Calculated properties

DFT (r2SCAN) predicts that Al2Cu3Ir (Cmmm) has an average DOS within approximately ±0.2 eV of the Fermi level of 0.418 states/eV per atom.
hybrid DFT (HSE06) gives CaAu2Si (R-3m) an average DOS within approximately ±0.2 eV of the Fermi level of 0.352 states/eV per atom and a mean Fermi speed of 8.820 10⁵ m/s.
hybrid DFT (HSE06) predicts that N3Nb2Ta (P4/mmm) has an average DOS within approximately ±0.2 eV of the Fermi level of 0.556 states/eV per atom.
DFT (r2SCAN) gives BCV2 (Amm2) an average DOS within approximately ±0.2 eV of the Fermi level of 0.485 states/eV per atom and a mean Fermi speed of 4.173 10⁵ m/s.
revTPSS gives CGaW2 (P6_3/mmc) an average DOS within approximately ±0.2 eV of the Fermi level of 0.542 states/eV per atom.
hybrid DFT (HSE06) gives PtRh2Ru (I-4m2) an average DOS within approximately ±0.2 eV of the Fermi level of 0.883 states/eV per atom and a mean Fermi speed of 5.837 10⁵ m/s.
AM05 gives Ga2LaNi4Zr (P-6m2) an average DOS within approximately ±0.2 eV of the Fermi level of 0.743 states/eV per atom.
r2SCAN+SOC gives CuV (Cmmm) an average DOS within approximately ±0.2 eV of the Fermi level of 1.057 states/eV per atom and a mean Fermi speed of 2.803 10⁵ m/s.